Relaxed structures from a DFT study of these cases, among others:
- a bilayer of GaSe-type Ga2SSe (Se-Ga-Ga-S from the bottom) on GaS in AbbA BccB stacking; sites lettered from the bottom, anions in capitals, strained to a common lattice
- a bilayer of GaSe-type Ga2SSe (Se-Ga-Ga-S from the bottom) on GaS in AbbA CaaC stacking; sites lettered from the bottom, anions in capitals, strained to a common lattice
- a bilayer of GaSe-type Ga2SSe (Se-Ga-Ga-S from the bottom) on GaS midway between AbbA BccB and AbbA CaaC stacking; sites lettered from the bottom, anions in capitals, strained to a common lattice
- a bilayer of GaSe-type Ga2SSe (Se-Ga-Ga-S from the bottom) on GaS in AbbA AbbA stacking; sites lettered from the bottom, anions in capitals, strained to a common lattice
- a bilayer of GaSe-type Ga2SSe (Se-Ga-Ga-S from the bottom) on GaS sliding from AbbA BccB to AbbA CaaC stacking; sites lettered from the bottom, anions in capitals, strained to a common lattice
- a bilayer of GaSe-type Ga2SSe (Se-Ga-Ga-S from the bottom) on GaS with its upper layer shifted 1/6 of the cell's long diagonal from AbbA AbbA stacking; sites lettered from the bottom, anions in capitals, strained to a common lattice
- a bilayer of GaSe-type Ga2SSe (Se-Ga-Ga-S from the bottom) on GaS with its upper layer shifted 5/12 of the cell's long diagonal from AbbA AbbA stacking; sites lettered from the bottom, anions in capitals, strained to a common lattice
- a bilayer of GaSe-type Ga2SSe (Se-Ga-Ga-S from the bottom) on GaS with its upper layer shifted 7/12 of the cell's long diagonal from AbbA AbbA stacking; sites lettered from the bottom, anions in capitals, strained to a common lattice

They can include metastable forms, forms that only their symmetry keeps from distorting, and reference structures, such as a clean host or a free molecule. Many lattices were held, and may come from another functional.

A free-standing sheet (4 Ga, 3 S and 1 Se atoms), relaxed in r2SCAN+rVV10:
8
Lattice="3.1336 -1.8092 0 3.1336 1.8092 0 0 0 27" pbc="T T F"
S 0 0 6.924
Ga 2.089 0 7.981
Ga 2.089 0 10.42
S 0 0 11.477
Se 0 0 15.362
Ga 2.089 0 16.586
Ga 2.089 0 19.019
S 0 0 20.077

A free-standing sheet (4 Ga, 3 S and 1 Se atoms), relaxed in r2SCAN+rVV10 with the layers' lateral shift held:
8
Lattice="3.1336 -1.8092 0 3.1336 1.8092 0 0 0 27" pbc="T T F"
S 0.009 0 7.06
Ga 2.097 0 8.117
Ga 2.082 0 10.556
S 6.257 0 11.612
Se 1.055 0 15.227
Ga 3.14 0 16.45
Ga 3.125 0 18.883
S 1.036 0 19.941

A free-standing sheet (4 Ga, 3 S and 1 Se atoms), relaxed in r2SCAN+rVV10:
8
Lattice="3.1336 -1.8092 0 3.1336 1.8092 0 0 0 27" pbc="T T F"
S 0 0 7.229
Ga 2.089 0 8.286
Ga 2.089 0 10.725
S 0 0 11.781
Se 2.089 0 15.059
Ga 4.178 0 16.281
Ga 4.178 0 18.714
S 2.089 0 19.771

A free-standing sheet (4 Ga, 3 S and 1 Se atoms), relaxed in r2SCAN+rVV10 with the layers' lateral shift held:
8
Lattice="3.1336 -1.8092 0 3.1336 1.8092 0 0 0 27" pbc="T T F"
S 6.263 0 7.199
Ga 2.085 0 8.256
Ga 2.093 0 10.695
S 0.004 0 11.751
Se 2.608 0 15.088
Ga 4.7 0 16.311
Ga 4.703 0 18.744
S 2.614 0 19.801

A free-standing sheet (4 Ga, 3 S and 1 Se atoms), relaxed in r2SCAN+rVV10 with the layers' lateral shift held:
8
Lattice="3.1336 -1.8092 0 3.1336 1.8092 0 0 0 27" pbc="T T F"
S 6.266 0 7.175
Ga 2.088 0 8.232
Ga 2.09 0 10.671
S 0 0 11.727
Se 3.134 0 15.112
Ga 5.224 0 16.335
Ga 5.222 0 18.768
S 3.133 0 19.825

A free-standing sheet (4 Ga, 3 S and 1 Se atoms), relaxed in r2SCAN+rVV10 with the layers' lateral shift held:
8
Lattice="3.1336 -1.8092 0 3.1336 1.8092 0 0 0 27" pbc="T T F"
S 0.003 0 7.205
Ga 2.092 0 8.262
Ga 2.088 0 10.701
S 6.263 0 11.757
Se 3.66 0 15.082
Ga 5.749 0 16.305
Ga 5.741 0 18.738
S 3.652 0 19.796

A free-standing sheet (4 Ga, 3 S and 1 Se atoms), relaxed in r2SCAN+rVV10:
8
Lattice="3.1336 -1.8092 0 3.1336 1.8092 0 0 0 27" pbc="T T F"
S 0 0 7.238
Ga 2.089 0 8.295
Ga 2.089 0 10.734
S 0 0 11.79
Se 4.178 0 15.049
Ga 0 0 16.272
Ga 0 0 18.705
S 4.178 0 19.762

A free-standing sheet (4 Ga, 3 S and 1 Se atoms), relaxed in r2SCAN+rVV10 with the layers' lateral shift held:
8
Lattice="3.1336 -1.8092 0 3.1336 1.8092 0 0 0 27" pbc="T T F"
S 6.259 0 7.06
Ga 2.081 0 8.117
Ga 2.095 0 10.556
S 0.01 0 11.612
Se 5.212 0 15.227
Ga 1.037 0 16.45
Ga 1.053 0 18.883
S 5.232 0 19.941

A free-standing sheet (4 Ga, 3 S and 1 Se atoms), relaxed in rev-vdW-DF2:
8
Lattice="3.1562 -1.8223 0 3.1562 1.8223 0 0 0 27" pbc="T T F"
S 0 0 6.914
Ga 2.104 0 7.987
Ga 2.104 0 10.442
S 0 0 11.516
Se 0 0 15.317
Ga 2.104 0 16.564
Ga 2.104 0 19.013
S 0 0 20.087

A free-standing sheet (4 Ga, 3 S and 1 Se atoms), relaxed in rev-vdW-DF2 with the layers' lateral shift held:
8
Lattice="3.1562 -1.8223 0 3.1562 1.8223 0 0 0 27" pbc="T T F"
S 0.012 0 7.046
Ga 2.116 0 8.119
Ga 2.094 0 10.574
S 6.299 0 11.648
Se 1.065 0 15.186
Ga 3.165 0 16.432
Ga 3.146 0 18.881
S 1.041 0 19.955

A free-standing sheet (4 Ga, 3 S and 1 Se atoms), relaxed in rev-vdW-DF2:
8
Lattice="3.1562 -1.8223 0 3.1562 1.8223 0 0 0 27" pbc="T T F"
S 0 0 7.208
Ga 2.104 0 8.281
Ga 2.104 0 10.736
S 0 0 11.81
Se 2.104 0 15.025
Ga 4.208 0 16.269
Ga 4.208 0 18.719
S 2.104 0 19.792

A free-standing sheet (4 Ga, 3 S and 1 Se atoms), relaxed in rev-vdW-DF2 with the layers' lateral shift held:
8
Lattice="3.1562 -1.8223 0 3.1562 1.8223 0 0 0 27" pbc="T T F"
S 6.307 0 7.186
Ga 2.098 0 8.259
Ga 2.11 0 10.714
S 0.006 0 11.788
Se 2.626 0 15.047
Ga 4.733 0 16.291
Ga 4.737 0 18.741
S 2.633 0 19.815

A free-standing sheet (4 Ga, 3 S and 1 Se atoms), relaxed in rev-vdW-DF2 with the layers' lateral shift held:
8
Lattice="3.1562 -1.8223 0 3.1562 1.8223 0 0 0 27" pbc="T T F"
S 6.311 0 7.165
Ga 2.102 0 8.238
Ga 2.107 0 10.693
S 0.001 0 11.767
Se 3.158 0 15.067
Ga 5.264 0 16.312
Ga 5.258 0 18.762
S 3.154 0 19.836

A free-standing sheet (4 Ga, 3 S and 1 Se atoms), relaxed in rev-vdW-DF2 with the layers' lateral shift held:
8
Lattice="3.1562 -1.8223 0 3.1562 1.8223 0 0 0 27" pbc="T T F"
S 0.004 0 7.193
Ga 2.108 0 8.266
Ga 2.102 0 10.721
S 6.307 0 11.795
Se 3.689 0 15.039
Ga 5.793 0 16.284
Ga 5.78 0 18.734
S 3.676 0 19.807

A free-standing sheet (4 Ga, 3 S and 1 Se atoms), relaxed in rev-vdW-DF2:
8
Lattice="3.1562 -1.8223 0 3.1562 1.8223 0 0 0 27" pbc="T T F"
S 0 0 7.225
Ga 2.104 0 8.297
Ga 2.104 0 10.753
S 0 0 11.827
Se 4.208 0 15.008
Ga 0 0 16.253
Ga 0 0 18.703
S 4.208 0 19.776

A free-standing sheet (4 Ga, 3 S and 1 Se atoms), relaxed in rev-vdW-DF2 with the layers' lateral shift held:
8
Lattice="3.1562 -1.8223 0 3.1562 1.8223 0 0 0 27" pbc="T T F"
S 6.302 0 7.048
Ga 2.094 0 8.121
Ga 2.113 0 10.576
S 0.013 0 11.65
Se 5.246 0 15.183
Ga 1.042 0 16.429
Ga 1.064 0 18.879
S 5.273 0 19.953

A free-standing sheet (4 Ga, 3 S and 1 Se atoms), relaxed in optB86b-vdW:
8
Lattice="3.1487 -1.8179 0 3.1487 1.8179 0 0 0 27" pbc="T T F"
S 0 0 6.916
Ga 2.099 0 7.992
Ga 2.099 0 10.443
S 0 0 11.52
Se 0 0 15.313
Ga 2.099 0 16.563
Ga 2.099 0 19.008
S 0 0 20.085

A free-standing sheet (4 Ga, 3 S and 1 Se atoms), relaxed in optB86b-vdW with the layers' lateral shift held:
8
Lattice="3.1487 -1.8179 0 3.1487 1.8179 0 0 0 27" pbc="T T F"
S 0.013 0 7.048
Ga 2.111 0 8.124
Ga 2.088 0 10.574
S 6.283 0 11.651
Se 1.063 0 15.182
Ga 3.158 0 16.431
Ga 3.138 0 18.877
S 1.038 0 19.953

A free-standing sheet (4 Ga, 3 S and 1 Se atoms), relaxed in optB86b-vdW:
8
Lattice="3.1487 -1.8179 0 3.1487 1.8179 0 0 0 27" pbc="T T F"
S 0 0 7.206
Ga 2.099 0 8.281
Ga 2.099 0 10.732
S 0 0 11.809
Se 2.099 0 15.026
Ga 4.198 0 16.273
Ga 4.198 0 18.718
S 2.099 0 19.795

A free-standing sheet (4 Ga, 3 S and 1 Se atoms), relaxed in optB86b-vdW with the layers' lateral shift held:
8
Lattice="3.1487 -1.8179 0 3.1487 1.8179 0 0 0 27" pbc="T T F"
S 6.292 0 7.185
Ga 2.093 0 8.261
Ga 2.105 0 10.711
S 0.006 0 11.788
Se 2.619 0 15.046
Ga 4.721 0 16.294
Ga 4.726 0 18.739
S 2.627 0 19.815

A free-standing sheet (4 Ga, 3 S and 1 Se atoms), relaxed in optB86b-vdW with the layers' lateral shift held:
8
Lattice="3.1487 -1.8179 0 3.1487 1.8179 0 0 0 27" pbc="T T F"
S 6.296 0 7.165
Ga 2.097 0 8.24
Ga 2.102 0 10.691
S 0.001 0 11.768
Se 3.15 0 15.066
Ga 5.252 0 16.314
Ga 5.245 0 18.76
S 3.146 0 19.836

A free-standing sheet (4 Ga, 3 S and 1 Se atoms), relaxed in optB86b-vdW with the layers' lateral shift held:
8
Lattice="3.1487 -1.8179 0 3.1487 1.8179 0 0 0 27" pbc="T T F"
S 0.004 0 7.192
Ga 2.103 0 8.267
Ga 2.097 0 10.718
S 6.292 0 11.795
Se 3.681 0 15.039
Ga 5.779 0 16.287
Ga 5.765 0 18.733
S 3.667 0 19.809

A free-standing sheet (4 Ga, 3 S and 1 Se atoms), relaxed in optB86b-vdW:
8
Lattice="3.1487 -1.8179 0 3.1487 1.8179 0 0 0 27" pbc="T T F"
S 0 0 7.223
Ga 2.099 0 8.299
Ga 2.099 0 10.75
S 0 0 11.826
Se 4.198 0 15.008
Ga 0 0 16.256
Ga 0 0 18.701
S 4.198 0 19.777

A free-standing sheet (4 Ga, 3 S and 1 Se atoms), relaxed in optB86b-vdW with the layers' lateral shift held:
8
Lattice="3.1487 -1.8179 0 3.1487 1.8179 0 0 0 27" pbc="T T F"
S 6.286 0 7.05
Ga 2.088 0 8.126
Ga 2.109 0 10.577
S 0.014 0 11.654
Se 5.233 0 15.18
Ga 1.038 0 16.429
Ga 1.062 0 18.874
S 5.261 0 19.951

A free-standing sheet (4 Ga, 3 S and 1 Se atoms), relaxed in LDA:
8
Lattice="3.0955 -1.7872 0 3.0955 1.7872 0 0 0 27" pbc="T T F"
S 0 0 6.993
Ga 2.064 0 8.055
Ga 2.064 0 10.466
S 0 0 11.53
Se 0 0 15.309
Ga 2.064 0 16.54
Ga 2.064 0 18.945
S 0 0 20.007

A free-standing sheet (4 Ga, 3 S and 1 Se atoms), relaxed in LDA with the layers' lateral shift held:
8
Lattice="3.0955 -1.7872 0 3.0955 1.7872 0 0 0 27" pbc="T T F"
S 0.008 0 7.128
Ga 2.071 0 8.19
Ga 2.057 0 10.601
S 6.183 0 11.665
Se 1.039 0 15.174
Ga 3.101 0 16.405
Ga 3.089 0 18.809
S 1.025 0 19.872

A free-standing sheet (4 Ga, 3 S and 1 Se atoms), relaxed in LDA:
8
Lattice="3.0955 -1.7872 0 3.0955 1.7872 0 0 0 27" pbc="T T F"
S 0 0 7.331
Ga 2.064 0 8.393
Ga 2.064 0 10.803
S 0 0 11.868
Se 2.064 0 14.972
Ga 4.127 0 16.202
Ga 4.127 0 18.607
S 2.064 0 19.669

A free-standing sheet (4 Ga, 3 S and 1 Se atoms), relaxed in LDA with the layers' lateral shift held:
8
Lattice="3.0955 -1.7872 0 3.0955 1.7872 0 0 0 27" pbc="T T F"
S 6.185 0 7.3
Ga 2.058 0 8.362
Ga 2.069 0 10.773
S 0.006 0 11.837
Se 2.575 0 15.003
Ga 4.642 0 16.233
Ga 4.646 0 18.638
S 2.582 0 19.701

A free-standing sheet (4 Ga, 3 S and 1 Se atoms), relaxed in LDA with the layers' lateral shift held:
8
Lattice="3.0955 -1.7872 0 3.0955 1.7872 0 0 0 27" pbc="T T F"
S 6.189 0 7.272
Ga 2.062 0 8.334
Ga 2.066 0 10.745
S 0.001 0 11.809
Se 3.097 0 15.03
Ga 5.162 0 16.261
Ga 5.157 0 18.666
S 3.093 0 19.728

A free-standing sheet (4 Ga, 3 S and 1 Se atoms), relaxed in LDA with the layers' lateral shift held:
8
Lattice="3.0955 -1.7872 0 3.0955 1.7872 0 0 0 27" pbc="T T F"
S 0.003 0 7.313
Ga 2.067 0 8.375
Ga 2.062 0 10.786
S 6.187 0 11.85
Se 3.618 0 14.989
Ga 5.681 0 16.22
Ga 5.669 0 18.625
S 3.605 0 19.687

A free-standing sheet (4 Ga, 3 S and 1 Se atoms), relaxed in LDA:
8
Lattice="3.0955 -1.7872 0 3.0955 1.7872 0 0 0 27" pbc="T T F"
S 0 0 7.345
Ga 2.064 0 8.407
Ga 2.064 0 10.818
S 0 0 11.883
Se 4.127 0 14.956
Ga 0 0 16.188
Ga 0 0 18.593
S 4.127 0 19.655

A free-standing sheet (4 Ga, 3 S and 1 Se atoms), relaxed in LDA with the layers' lateral shift held:
8
Lattice="3.0955 -1.7872 0 3.0955 1.7872 0 0 0 27" pbc="T T F"
S 6.184 0 7.13
Ga 2.057 0 8.192
Ga 2.069 0 10.603
S 0.008 0 11.667
Se 5.151 0 15.172
Ga 1.025 0 16.403
Ga 1.039 0 18.808
S 5.167 0 19.87

A free-standing sheet (4 Ga, 3 S and 1 Se atoms), relaxed in r2SCAN+rVV10 with the layers' lateral shift held:
8
Lattice="3.1336 -1.8092 0 3.1336 1.8092 0 0 0 27" pbc="T T F"
S 3.133 1.801 7.129
Ga 2.089 -0.008 8.186
Ga 2.09 0.006 10.624
S 3.134 -1.799 11.681
Se 3.134 0.44 15.158
Ga 5.224 0.443 16.381
Ga 5.222 0.463 18.814
S 3.133 0.463 19.871
